r2SCAN+rVV10 run on substitutional Cl on the Se site in freestanding 2H-WSe2 monolayer (remark: not checked against measurements) finished: formation energy when neutral (from Cl2 gas and solid Se) = 1.10 eV
harmonic transition-state theory on RPBE//rev-vdW-DF2 run on decomposition of adsorbed hexafluoroacetylacetonate to adsorbed CF2C(O)CHC(CF3)O and adsorbed F on Ru(0001), hfac: hexafluoroacetylacetonate finished: log10 of the forward rate constant in s⁻¹ (200 °C) = 5.3, log10 of the forward rate constant in s⁻¹ (300 °C) = 6.7, log10 of the forward rate constant in s⁻¹ (400 °C) = 7.7, log10 of the backward rate constant in s⁻¹ (300 °C, per site at unit coverages) = 1.4
optB86b-vdW run on bilayer of α-In2Se3 (fourfold side up) on α-In2Se3 (fourfold side down) in AbBcA AcBbA stacking, layers pressed together at 2 GPa, registry given from bottom to top, anions as capital letters (remark: not checked against measurements; a layer's own planes slip at some shifts, so it may keep its form only by symmetry; sensitive to the choice of valence shells) finished: energy (enthalpy) relative to AbBcA BaCcB stacking = 258.04 meV per unit cell, interlayer spacing between the facing atomic planes = 3.465 Å
r²SCAN run on amorphous InGaZnO4 (cooled at 3 K/ps), O atom (bonded to 3 Ga; 2.90 Å from the defect) at interstitial H (charge -1; as H on metal; nearest metals Zn at 1.7 Å, Zn at 1.9 Å, In at 2.2 Å, Ga at 2.7 Å and Ga at 3.1 Å) (remark: not checked against measurements; a learned potential made the glass; usually not the lowest form at this charge; includes a lasting rearrangement of the glass; without the cell's charged background, about 0.2 eV higher per unit of positive charge; with the core hole its sign may differ) finished: initial-state O 1s binding-energy shift (relative to its element's mean in the defect-free film) = -0.01 eV, initial-state O 1s binding-energy shift (relative to the same atom without the defect) = 0.16 eV
PBE0-D3(BJ)//ωB97X-D3(BJ) run on gas-phase dissociative electron attachment e⁻ + Rh(CNMe) → Rh⁻ + CNMe, CNMe: methyl isocyanide (remark: not checked against measurements; an atom's spin-orbit lowering may be too small) finished: thermochemical threshold energy at 0 K = 1.23 eV
HSE06 on r2SCAN geometries run on GaN in P63mc, As on N's site at the threading screw (c-type) dislocation, Burgers vector [0001], line along [0001], lowest core structure found, one defect per 10.4 Å of line (remark: the same calculation in r2SCAN missed its lab check in Si) finished: binding energy to the dislocation (positive if they attract, Fermi level at mid-gap, charge +2 at the core and 0 in the bulk) = 3.50 eV, binding energy to the dislocation (positive if they attract, charge +1) = 4.73 eV, binding energy to the dislocation (positive if they attract, charge 0) = 3.21 eV
r²SCAN run on H_O in a-InZnO (In:Zn = 1:1), defect charge 0, H bridging two Zn at 1.61 and 1.66 Å, H to nearest O 2.77 Å (remark: a learned potential made the glass) finished: Bader charge of H = -0.37 e
ωB97X-D3(BJ) run on gaseous Ru(CO)3(PH3)⁻, doublet, anion of: tricarbonyl(phosphine)ruthenium finished: shortest Ru-C distance (center to ligand) = 1.847 Å, longest Ru-C distance (center to ligand) = 1.905 Å, Ru-P distance = 2.279 Å, smallest C-Ru-C angle = 97 degrees, largest C-Ru-C angle = 125 degrees, smallest C-Ru-P angle = 98 degrees
HSE06 run on HfZrO4 in Pc, Al on Hf's site, an ordered alloy, in its lowest form at each charge (remark: not checked against measurements) finished: change in formation energy at a hydrostatic volume change of -1.5% (charge -1, Fermi level at the valence band top) = -53 meV, change in formation energy at a hydrostatic volume change of +1.5% (charge -1, Fermi level at the valence band top) = 38 meV, change in formation energy at +2% biaxial strain in the (001) plane (charge -1, Fermi level at the valence band top) = 2 meV, change in formation energy at -1% strain under uniaxial stress along [100] (charge -1, Fermi level at the valence band top) = -8 meV, change in formation energy at +1% strain under uniaxial stress along [100] (charge -1, Fermi level at the valence band top) = -10 meV
PBEsol run on otherwise H-passivated Si(001)-(2×1) surface, band of the Ge-Si stretch of SiH3 bonded to Ge (one mode per cell) at the reacting site after the step SiH3CH3(g) → SiH3* + CH3* (at neighbouring atoms of two dimers in one row (bare Ge and bare Ge)), A_cell = 2.4 nm² (remark: the product may have lower forms) finished: mean length of the stretching bonds = 2.378 Å
HSE06 on r2SCAN+rVV10 geometries run on titanium-doped ZrO2 in the polar Pca2_1 phase, Ti on 6.25% of cation sites, (111) epitaxial film, biaxial strain of -2%, alloy modelled by one Zr30Ti2O64 SQS, spatially uniform switching via a tetragonal structure finished: calculated band gap (at the transition state) = 4.8 eV
scalar-relativistic r2SCAN run on B–Hf pair (neutral atoms, isolated), lowest unrestricted SCF solution located finished: expectation value of S² (1.6 Å apart) = 0.79, expectation value of S² (1.8 Å apart) = 3.77
detailed balance with unit sticking on rev-vdW-DF2 run on MoOI2 adsorbed on Si-terminated t-MoSi2(112) (remark: this method missed its lab check on binding energies; some starts fell apart, so it may be short-lived) finished: log10 of the desorption rate constant in s⁻¹ (200 °C) = -28.8, log10 of the desorption rate constant in s⁻¹ (300 °C) = -20.4, log10 of the desorption rate constant in s⁻¹ (400 °C) = -14.6
ωB97M-V//r2SCAN+rVV10 run on chlorine-terminated m-HfO2(-111) with a Cl surface density of 9.2 nm⁻², reaction Hf(THF)* + 4 Cl* → Hf vacancy + HfCl4(THF)(g) at a top Hf atom (originally bonded to 4 O and 3 Cl), A = 1.31 nm² per surface cell (remark: not checked against measurements; includes the strain of a crowded layer; may include a rearrangement of the surface) finished: desorption energy of the etch product = 2.10 eV
transition-state theory on r2SCAN+rVV10 run on amorphous SiO2 with 4.1 OH/nm², bis(tert-butylimido)bis(dimethylamido)molybdenum adsorbed on a full inhibitor layer of butylphosphonic acid (bound by BuPO3H2 + OH* → PC4H10O3* + H2O; 3.4 per nm²), 1.45 nm² periodic slab, gas held at 10 Pa (remark: not checked against measurements; one patch of a glass that a learned potential made; the slab has a lower form; with estimated vibrations) finished: log10 of the equilibrium fractional coverage by the intact molecule, ignoring reactions (250 °C) = -7.6
a collision-limit estimate on ωB97M(2)//PBE0-D3(BJ) run on gas-phase reaction WCl5(CO) → WCl5 + CO (remark: not checked against measurements; spin-orbit coupling is treated only roughly; at the collision or kT/h limit) finished: log10 of an upper bound on the high-pressure rate constant in s⁻¹ (200 °C) = 13.0, log10 of an upper bound on the high-pressure rate constant in s⁻¹ (300 °C) = 13.1, log10 of an upper bound on the high-pressure rate constant in s⁻¹ (400 °C) = 13.1
LDA on r2SCAN geometries run on AlN in P6_3mc, No. 186, (0001) I2 intrinsic stacking fault, n-type, carrier concentration 2×10²⁰ cm⁻³ (remark: not checked against measurements) finished: fault energy = 118 mJ/m²
scalar-relativistic LDA run on I–Au pair (neutral atoms, isolated), lowest unrestricted SCF solution located (remark: unlike r2SCAN's) finished: net number of unpaired spins (0.6 Å apart) = 2, net number of unpaired spins (0.7 Å apart) = 2, net number of unpaired spins (0.9 Å apart) = 2
r2SCAN+rVV10 run on polar orthorhombic (Pca21) ZrO2 with Gd on 6.25% of the cation sites and compensating vacancies on 1.56% of the O sites, (111) film, in-plane biaxial strain +2%, a single quasi-random Zr30Gd2O63 configuration finished: mean Bader charge of Gd = 2.22 e, mean Bader charge of Zr = 2.69 e, mean Bader charge of O = -1.35 e
transition-state theory on rev-vdW-DF2//r2SCAN+rVV10 run on bare W(110), Mo(CO)6 adsorbed on a full inhibitor layer of butyltrihydroxysilane (bound by Si(nBu)(OH)3 → SiC4H11O3* + ½ H2; 5.4 per nm²), 1.48 nm² cell, gas at 10 Pa (remark: not checked against measurements; with estimated vibrations) finished: log10 of the equilibrium fractional coverage by the intact molecule, ignoring reactions (250 °C) = -10.0
PBEsol run on diamond-cubic Ge in Fd-3m, P on Ge's site next to interstitial H, at the measured lattice, charge 0, C3v symmetry, local vibrational mode: the 3rd highest of 4, 2-fold degenerate (remark: the structure may be metastable in r2SCAN) finished: harmonic wavenumber (64-site cell, one k-point) = 320 cm-1
r2SCAN+rVV10 on rescaled rev-vdW-DF2 geometries run on Cl in place of one Pt atom 2.3 Å below the Pt(111) surface (remark: the same calculation in rev-vdW-DF2 missed its lab check on pure metals) finished: substitution energy (Cl taken from gaseous HCl minus ½ H2, Pt returned to solid Pt) = 3.24 eV, segregation energy (from the like site 4.6 Å deep, negative if this site is favored) = -0.24 eV
r2SCAN+rVV10 run on Ca and Zr co-doped wurtzite AlN (8.33% and 8.33% of cation sites, respectively), (0001) film, in-plane biaxial strain 0%, a single quasi-random Al40Ca4Zr4N48 configuration finished: volume per cation site = 22.47 Å³, c/a ratio = 1.574, mean internal parameter u = 0.3866, mean in-plane stress (positive if tensile) = 0.0 GPa
PBE0-D3(BJ)//ωB97X-D3(BJ) run on gas-phase dissociative ionization e⁻ + dmp → CH2NMe2 + C2H4⁺ + 2 e⁻, parent molecule: 3-dimethylaminopropyl radical (remark: not checked against measurements) finished: thermochemical threshold energy at 0 K = 10.94 eV
LAK on r2SCAN+rVV10 geometries run on 2H-WS2 (P63/mmc) with P on 2.08% of the S sites (7.7×10²⁰ cm⁻³), bulk layered crystal, periodic array of neutral dopants, at the undoped r2SCAN+rVV10 lattice, no spin-orbit coupling (remark: not checked against measurements) finished: Fermi level below the valence band edge = 0.412 eV, Fermi level below the conduction band edge = 1.528 eV
transition-state theory on ωB97M(2)//PBE0-D3(BJ) run on gas-phase reaction TiCl3(NHEt) → TiCl3(NH2) + C2H4 (remark: not checked against measurements) finished: log10 of the high-pressure rate constant in s⁻¹ (200 °C) = -19.5, log10 of the high-pressure rate constant in s⁻¹ (300 °C) = -13.7, log10 of the high-pressure rate constant in s⁻¹ (400 °C) = -9.5
r2SCAN+rVV10 run on brookite TiO2 supercell of 16 formula units with 1 Ti replaced by Ca and 1 O removed, minimum-energy configuration among those examined, symmetry P1, at zero applied stress (remark: not checked against measurements; the brookite cell's phonons weren't tested) finished: mean bond length of Ti = 1.928 Å, effective coordination number of Ti = 5.4, mean bond length of Ca = 2.263 Å, effective coordination number of Ca = 5.8
HSE06 run on amorphous gallium zinc oxide (5:1 Ga:Zn) with one O replaced by N, on a threefold-coordinated O site with Ga (1.84, 1.86 Å) and Zn (2.03 Å) neighbors in the pristine host (remark: a learned potential made the glass; not checked against measurements, and a related check on crystals missed; a single hole may be bound too weakly; one site in one model) finished: effective correlation energy U = 0.12 eV
rev-vdW-DF2 run on pyrrole adsorbed on bare Mo(110), coverage 0.89 per nm², intact (remark: the same calculation in r2SCAN+rVV10 missed its lab check) finished: adsorption energy (negative if bound) = -2.26 eV
r²SCAN run on Os in P6_3/mmc, No. 194, suspended (10-10)-oriented film, 3.09 nm in thickness,, film of 26 atomic layers, two Os-terminated surfaces cut 0.79 Å above the underlying layer, conduction along [1-210] at 300 K, site-projected using atomic spheres (remark: magnetic here, unlike the bulk, perhaps spuriously; functionals differ widely on its moments) finished: share of the ballistic conductance (layer 13 from the top) = 3.2 %
r2SCAN ΔSCF run on amorphous In-Ga-Zn-O (In:Ga:Zn = 1:1:2), O atom (neighbours Ga at 1.82 Å (which has 4 O), Ga at 1.82 Å (4 O), In at 2.21 Å (6 O); 2.55 Å from the defect) at an O vacancy holding one H (charge +1; as H on metal; the missing O was bonded to 1 Ga and 2 Zn; nearest metals Zn at 1.7 Å, Zn at 1.8 Å, Ga at 2.6 Å, Zn at 3.1 Å and Ga at 3.2 Å) (remark: not checked against measurements; a learned potential made the glass; without the cell's charged background, about 0.2 eV higher per unit of positive charge) finished: core-level O 1s binding-energy shift (relative to its element's mean in the defect-free film) = 0.23 eV
r2SCAN-D4//ωB97X-D3(BJ) run on dissociative ionization of gaseous BiBr by electron impact to form Bi⁺ + Br + 2 e⁻ (remark: not checked against measurements; an atom's spin-orbit lowering may be too small) finished: thermochemical threshold energy at 0 K = 10.23 eV